Simulation summary

crystal  system  theory  remark  result
bare cubic TaN(100), distorted  reaction C4H10O3P* + H2O → BuPO3H2 + OH* at a full inhibitor layer of butylphosphonic acid (bound by BuPO3H2 → PC4H10O3* + ½ H2; 5.2 per nm²), 1.54 nm² cell, gas at 10 Pa  transition-state theory on r²SCAN+rVV10  this method missed its lab check on layers' densities and losses; the ideal slab's distortion is peculiar to this cell; the reference surface relaxed to a lower form  Arrhenius activation energy of the reaction from the adsorbed state (250 °C) 0.25 eV; log10 of the prefactor of the reaction from the adsorbed state in s⁻¹ (250 °C) 8.9; log10 of the rate constant of the reaction from the adsorbed state in s⁻¹ (250 °C) 6.5; log10 of the reaction probability per collision (250 °C) -19.8
clean TiN(100)  reaction CH3S* + H2 → MeSH + H* at a full inhibitor layer of methanethiol (bound by MeSH → CH3S* + ½ H2; 6.2 per nm²), 1.78 nm² cell, gas at 10 Pa  transition-state theory on r²SCAN+rVV10  this method missed its lab check on layers' densities and losses  Arrhenius activation energy of the reaction from the adsorbed state (250 °C) 0.86 eV; log10 of the prefactor of the reaction from the adsorbed state in s⁻¹ (250 °C) 12.8; log10 of the rate constant of the reaction from the adsorbed state in s⁻¹ (250 °C) 4.5; log10 of the reverse rate constant in s⁻¹ (250 °C) 10.7; Arrhenius activation energy of desorption of the gaseous product (250 °C) 0.85 eV; log10 of the prefactor of desorption of the gaseous product in s⁻¹ (250 °C) 16.9
amorphous HfO2 with 6.7 OH per nm²  reaction O-H* + B2H6 → O-B2H5* + H2, 1.19 nm² cell, gas at 10 Pa  transition-state theory on r²SCAN+rVV10  this method missed its lab check on sticking probabilities; a lower path may exist; one patch of a glass that a learned potential made; other bonds change too  Arrhenius activation energy of the reaction from the adsorbed state (250 °C) 0.61 eV; log10 of the prefactor of the reaction from the adsorbed state in s⁻¹ (250 °C) 10.9; log10 of the rate constant of the reaction from the adsorbed state in s⁻¹ (250 °C) 5.0; log10 of the reverse rate constant in s⁻¹ (250 °C) 2.1; log10 of the reaction probability per collision (250 °C) -5.9
2×1 reconstruction of Si(100) with one OH and one H coadsorbed on each dimer and OH at the same end of every dimer in a row  reaction O-[C3H9Si]* + Hf(NMe2)4 → O-Hf(NMe2)3* + [C3H9Si]NMe2 (Hf(NMe2)4 = tetrakis(dimethylamido)hafnium) at a full inhibitor layer of (dimethylamino)trimethylsilane (bound by SiMe3(NMe2) + H* → SiC3H9* + C2H7N; 3.4 per nm²), 1.18 nm² cell, gas at 10 Pa  transition-state theory on r²SCAN+rVV10  not checked against measurements; from a constrained structure, not a true saddle; with estimated vibrations  Arrhenius activation energy of the reaction from the adsorbed state (250 °C) 4.36 eV; log10 of the rate constant of the reaction from the adsorbed state in s⁻¹ (250 °C) -32.1; log10 of the reaction probability per collision (250 °C) -46.6
monoclinic ZrO2(-111), hydroxylated (4.5 bridging OH per nm²)  reaction O-H* + MoO2Cl2 → O-MoO2Cl* + HCl at a full inhibitor layer of butanethiol (bound by BuSH + OH* → C4H9S* + H2O; 3.0 per nm²), 1.33 nm² cell, gas at 10 Pa  transition-state theory on optB88-vdW//r²SCAN+rVV10  not checked against measurements; from a constrained structure, not a true saddle; the products lie above the transition state; with estimated vibrations  Arrhenius activation energy of the reaction from the adsorbed state (400 °C) 1.19 eV; log10 of the rate constant of the reaction from the adsorbed state in s⁻¹ (400 °C) 4.3; log10 of the reaction probability per collision (400 °C) -0.2
clean tantalum (110) surface  reaction HfCl4 → HfCl3* + Cl* at a full inhibitor layer of aniline (bound by aniline → C6H6N* + ½ H2; 2.4 per nm²), less one molecule per cell,, 1.23 nm² cell, gas at 10 Pa  transition-state theory on optB88-vdW//r²SCAN+rVV10  not checked against measurements; with estimated vibrations  Arrhenius activation energy of the reaction from the adsorbed state (250 °C) 0.59 eV; log10 of the rate constant of the reaction from the adsorbed state in s⁻¹ (250 °C) 7.4; log10 of the reverse rate constant in s⁻¹ (250 °C) 12.3; log10 of the forward rate per site in s⁻¹, ignoring the reverse reaction (250 °C) 4.1
bare Ru(0001)  reaction [C2H3O2]* + Ru(acac)2(CO)2 → [C2H3O2]Ru(acac)2(CO)* + CO (Ru(acac)2(CO)2 = bis(acetylacetonato)dicarbonylruthenium) at a full inhibitor layer of acetic acid (bound by AcOH → C2H3O2* + ½ H2; 7.6 per nm²), 1.57 nm² cell, gas at 10 Pa  transition-state theory on r²SCAN+rVV10  not checked against measurements; a higher saddle may lie on the way; from a constrained structure, not a true saddle; with estimated vibrations  Arrhenius activation energy of the reaction from the adsorbed state (250 °C) 2.72 eV; log10 of the prefactor of the reaction from the adsorbed state in s⁻¹ (250 °C) 11.4; log10 of the rate constant of the reaction from the adsorbed state in s⁻¹ (250 °C) -14.9; log10 of the reverse rate constant in s⁻¹ (250 °C) 1.1; log10 of the reaction probability per collision (250 °C) -29.4
clean cobalt (0001) surface  reaction MoO2Cl2 → MoO2Cl2* (between the inhibitors) at a full inhibitor layer of butanal (bound by butanal → C4H7O* + ½ H2; 6.1 per nm²), less one molecule per cell,, 1.47 nm² cell, gas at 10 Pa  transition-state theory on optB88-vdW//r²SCAN+rVV10  not checked against measurements; from a constrained structure, not a true saddle; the inhibitors move aside, over an unknown barrier; the reference layer relaxed to a lower form; the top may be a constrained point on the way into the layer; with estimated vibrations  Arrhenius activation energy of the reaction from the adsorbed state (400 °C) 0.71 eV; log10 of the rate constant of the reaction from the adsorbed state in s⁻¹ (400 °C) 6.8; log10 of the reverse rate constant in s⁻¹ (400 °C) 0.8; log10 of the forward rate per site in s⁻¹, ignoring the reverse reaction (400 °C) -2.7
a-Al2O3 with an OH site density of 7.2 sites/nm²  reaction [C6H6N]* + WOCl4 → Cl* + [C6H6N]WOCl3 at a full inhibitor layer of aniline (bound by aniline + OH* → C6H6N* + H2O; 4.5 per nm²), 1.11 nm² cell, gas at 10 Pa  transition-state theory on r²SCAN+rVV10  not checked against measurements; from a constrained structure, not a true saddle; one patch of a glass that a learned potential made; the constraint may raise the top; the slab has a lower form; with estimated vibrations  Arrhenius activation energy of the reaction from the adsorbed state (400 °C) 2.15 eV; log10 of the prefactor of the reaction from the adsorbed state in s⁻¹ (400 °C) 12.8; log10 of the rate constant of the reaction from the adsorbed state in s⁻¹ (400 °C) -3.3; log10 of the reaction probability per collision (400 °C) -17.2
amorphous MoO3, OH coverage 4.1 nm⁻² (native MoOx model)  reaction Ru(EtCp)2 → C14H17Ru* + H* (by C-H scission; Ru(EtCp)2 = bis(ethylcyclopentadienyl)ruthenium) at a full inhibitor layer of butanethiol (bound by BuSH + OH* → C4H9S* + H2O; 4.1 per nm²), 1.46 nm² cell, gas at 10 Pa  transition-state theory on r²SCAN+rVV10  not checked against measurements; a higher saddle may lie on the way; a surface atom is drawn up, over an unknown barrier; from a constrained structure, not a true saddle; its electronic state is in doubt; one patch of a glass that a learned potential made; with estimated vibrations  Arrhenius activation energy of the reaction from the adsorbed state (250 °C) 2.18 eV; log10 of the prefactor of the reaction from the adsorbed state in s⁻¹ (250 °C) 13.6; log10 of the rate constant of the reaction from the adsorbed state in s⁻¹ (250 °C) -7.4; log10 of the reverse rate constant in s⁻¹ (250 °C) 6.0; log10 of the forward rate per site in s⁻¹, ignoring the reverse reaction (250 °C) -13.8
bare Cu(111)  reaction Ir(MeCp)(chd) → Ir(chd)* + MeCp* (Ir(MeCp)(chd) = (1,3-cyclohexadiene)(methylcyclopentadienyl)iridium), 0.88 nm² cell, gas at 10 Pa  transition-state theory on rev-vdW-DF2//r²SCAN+rVV10  this method missed its lab check on sticking probabilities  Arrhenius activation energy of the reaction from the adsorbed state (250 °C) 0.87 eV; log10 of the rate constant of the reaction from the adsorbed state in s⁻¹ (250 °C) 4.3; log10 of the reverse rate constant in s⁻¹ (250 °C) 0.8; log10 of the forward rate per site in s⁻¹, ignoring the reverse reaction (250 °C) -3.3
clean tungsten (110) surface  reaction HfCp(NMe2)3 → C11H22HfN3* + H* (by C-H scission; HfCp(NMe2)3 = (cyclopentadienyl)tris(dimethylamido)hafnium) at a full inhibitor layer of butanethiol (bound by BuSH → C4H9S* + ½ H2; 6.1 per nm²), 1.48 nm² cell, gas at 10 Pa  transition-state theory on optB88-vdW//r²SCAN+rVV10  not checked against measurements; from a constrained structure, not a true saddle; with estimated vibrations  Arrhenius activation energy of the reaction from the adsorbed state (250 °C) 8.62 eV; log10 of the rate constant of the reaction from the adsorbed state in s⁻¹ (250 °C) -74.9; log10 of the reaction probability per collision (250 °C) -88.1
NH2-functionalized α-cristobalite SiO2(101) (4.9 groups nm⁻²)  reaction Ru(tmm)(CO)3 → Ru(tmm)(CO)2* + CO (Ru(tmm)(CO)3 = tricarbonyl(trimethylenemethane)ruthenium), 1.63 nm² cell, gas at 10 Pa  transition-state theory on optB88-vdW//r²SCAN+rVV10  r2SCAN+rVV10 missed its lab check on sticking probabilities; a lower path may exist; the slab has a lower form; the surface is metastable, as it has a lower form  Arrhenius activation energy of the reaction from the adsorbed state (250 °C) 1.46 eV; log10 of the rate constant of the reaction from the adsorbed state in s⁻¹ (250 °C) -1.0; log10 of the reverse rate constant in s⁻¹ (250 °C) 6.3; log10 of the reaction probability per collision (250 °C) -12.4
Si0.5Ge0.5(100) with Si–Ge dimers each carrying OH on the Si and H on the Ge, the OH alternating sides along the row  reaction Ge-H* + Ru(tmm)(CO)3 → Ge-Ru(CO)3(tmm·H)* (Ru(tmm)(CO)3 = tricarbonyl(trimethylenemethane)ruthenium) at a full inhibitor layer of (dimethylamino)trimethylsilane (bound by SiMe3(NMe2) + H* → SiC3H9* + C2H7N; 3.3 per nm²), 1.22 nm² cell, gas at 10 Pa  transition-state theory on rev-vdW-DF2//r²SCAN+rVV10  not checked against measurements; a structure isn't fully relaxed; from a constrained structure, not a true saddle; one random arrangement of the alloy; with estimated vibrations  Arrhenius activation energy of the reaction from the adsorbed state (250 °C) 4.69 eV; log10 of the rate constant of the reaction from the adsorbed state in s⁻¹ (250 °C) -32.4; log10 of the reaction probability per collision (250 °C) -47.1
wz-CoO(0001) with 5.7 bridging OH nm⁻², as a model of the native oxide on cobalt  reaction Ru(tmm)(CO)3 → Ru(tmm)(CO)2* + CO (Ru(tmm)(CO)3 = tricarbonyl(trimethylenemethane)ruthenium) at a full inhibitor layer of butylphosphonic acid (bound by BuPO3H2 → PC4H10O3* + H*; 2.8 per nm²), less one molecule per cell,, 1.40 nm² cell, gas at 10 Pa  transition-state theory on rev-vdW-DF2//r²SCAN+rVV10  not checked against measurements; an unconfirmed saddle; this method nearly closes the oxide's gap; with estimated vibrations  Arrhenius activation energy of the reaction from the adsorbed state (250 °C) 1.92 eV; log10 of the rate constant of the reaction from the adsorbed state in s⁻¹ (250 °C) -5.2; log10 of the reaction probability per collision (250 °C) -15.8
amorphous Si3N4 with 4.3 NH2 and 4.3 NH per nm²  reaction N-H* + Hf(NMe2)4 → N-Hf(NMe2)3* + HNMe2 (Hf(NMe2)4 = tetrakis(dimethylamido)hafnium) at a full inhibitor layer of (3-aminopropyl)triethoxysilane (bound by APTES → SiC9H22NO3* + H*; 1.7 per nm²), less one molecule per cell,, 1.16 nm² cell, gas at 10 Pa  transition-state theory on r²SCAN+rVV10  not checked against measurements; its edge-sharing tetrahedra may be unusually reactive; one patch of a glass that a learned potential made; the slab has a lower form; with estimated vibrations  Arrhenius activation energy of the reaction from the adsorbed state (250 °C) 0.31 eV; log10 of the prefactor of the reaction from the adsorbed state in s⁻¹ (250 °C) 13.1; log10 of the rate constant of the reaction from the adsorbed state in s⁻¹ (250 °C) 10.1; log10 of the reverse rate constant in s⁻¹ (250 °C) 10.8; log10 of the reaction probability per collision (250 °C) -5.2
amorphous WO3 with 4.1 OH per nm² (a model of tungsten's native oxide), carrying the product of O-H* + Ru(dmbd)(CO)3 → O-Ru(CO)3(dmbd·H)*  reaction Ru(CO)3(dmbd·H)* + H2 → Ru(CO)2(dmbd·H)(H2)* + CO, 1.46 nm² cell, gas at 10 Pa  transition-state theory on optB88-vdW//r²SCAN+rVV10  not checked against measurements; one patch of a glass that a learned potential made; the ligand could probably leave far faster unaided; the saddle may be that of another motion; with estimated vibrations  Arrhenius activation energy of the reaction from the adsorbed state (250 °C) 1.32 eV; log10 of the rate constant of the reaction from the adsorbed state in s⁻¹ (250 °C) 1.7; log10 of the reverse rate constant in s⁻¹ (250 °C) 10.2; log10 of the reaction probability per collision (250 °C) -10.8
O-Mo(NtBu)2(NMe2)* on amorphous Ta2O5 (4.7 OH nm⁻²) formed from (tBuN)2(NMe2)2Mo and O-H* by HNMe2 elimination  reaction Mo(NtBu)2(NMe2)* + H2 → MoH(NtBu)2* + HNMe2, 1.27 nm² cell, gas at 10 Pa  transition-state theory on HSE06-D3(BJ)//r²SCAN+rVV10  not checked against measurements; one patch of a glass that a learned potential made; the reference surface relaxed to a lower form; the slab has a lower form  Arrhenius activation energy of the reaction from the adsorbed state (250 °C) 1.07 eV; log10 of the rate constant of the reaction from the adsorbed state in s⁻¹ (250 °C) -0.2; log10 of the reverse rate constant in s⁻¹ (250 °C) -0.1; Arrhenius activation energy of desorption of the gaseous product (250 °C) 1.15 eV; log10 of the rate constant of desorption of the gaseous product in s⁻¹ (250 °C) 6.4; log10 of the reaction probability per collision (250 °C) -13.1
Ru(0001) surface covered by disordered RuO2 with 3.8 OH/nm² (Ru native-oxide model)  reaction C5H7O2* + H2 → Hacac + H* at a full inhibitor layer of acetylacetone (enol) (bound by Hacac + OH* → C5H7O2* + H2O; 2.5 per nm²), 1.57 nm² cell, gas at 10 Pa  transition-state theory on optB88-vdW//r²SCAN+rVV10  r2SCAN+rVV10 missed its lab check on layers' densities and losses; its electronic state is in doubt; may be too slow, as its settled product isn't used; one patch of a glass that a learned potential made  Arrhenius activation energy of the reaction from the adsorbed state (250 °C) 1.34 eV; log10 of the rate constant of the reaction from the adsorbed state in s⁻¹ (250 °C) -0.4; log10 of the reverse rate constant in s⁻¹ (250 °C) 6.4; Arrhenius activation energy of desorption of the gaseous product (250 °C) 1.45 eV; log10 of the rate constant of desorption of the gaseous product in s⁻¹ (250 °C) 4.0; log10 of the reaction probability per collision (250 °C) -15.2
amorphous InGaZnO4 with 6.9 OH per nm²  reaction O-H* + Ru(PhEt)(Et-chd) → O-Ru(PhEt)(Et-chd·H)* (Ru(PhEt)(Et-chd) = (1-ethyl-1,4-cyclohexadiene)(ethylbenzene)ruthenium), 1.16 nm² cell, gas at 10 Pa  transition-state theory on optB88-vdW//r²SCAN+rVV10  r2SCAN+rVV10 missed its lab check on sticking probabilities; a lower path may exist; crowded by its periodic images; one patch of a glass that a learned potential made; the slab has a lower form  Arrhenius activation energy of the reaction from the adsorbed state (250 °C) 1.00 eV; log10 of the rate constant of the reaction from the adsorbed state in s⁻¹ (250 °C) 2.3; log10 of the reverse rate constant in s⁻¹ (250 °C) 5.9; log10 of the forward rate per site in s⁻¹, ignoring the reverse reaction (250 °C) 0.2
hydroxylated rutile SnO2(110), with 4.7 terminal OH and 4.7 bridging OH per nm²  reaction Ru(tmm)(CO)3 → Ru(tmm)(CO)2* + CO (Ru(tmm)(CO)3 = tricarbonyl(trimethylenemethane)ruthenium), 1.29 nm² cell, gas at 10 Pa  transition-state theory on optB88-vdW//r²SCAN+rVV10  r2SCAN+rVV10 missed its lab check on sticking probabilities; sensitive to the slab's thickness; with estimated vibrations  Arrhenius activation energy of the reaction from the adsorbed state (250 °C) 1.51 eV; log10 of the rate constant of the reaction from the adsorbed state in s⁻¹ (250 °C) -1.3; log10 of the reverse rate constant in s⁻¹ (250 °C) 8.1; log10 of the reaction probability per collision (250 °C) -13.1
(0001) facet of hexagonal La2O3 bearing 10.0 hydroxyl (OH) groups per square nanometer  reaction [C4H9S]* + Hf(NMe2)4 → NMe2* + [C4H9S]Hf(NMe2)3 (Hf(NMe2)4 = tetrakis(dimethylamido)hafnium) at a full inhibitor layer of butanethiol (bound by BuSH + OH* → C4H9S* + H2O; 5.8 per nm²), 1.20 nm² cell, gas at 10 Pa  transition-state theory on r²SCAN+rVV10  not checked against measurements; from a constrained structure, not a true saddle; the slab has a lower form; the surface has many forms, and lower ones may exist; with estimated vibrations  Arrhenius activation energy of the reaction from the adsorbed state (250 °C) 9.29 eV; log10 of the prefactor of the reaction from the adsorbed state in s⁻¹ (250 °C) 7.2; log10 of the rate constant of the reaction from the adsorbed state in s⁻¹ (250 °C) -82.3; log10 of the reaction probability per collision (250 °C) -96.4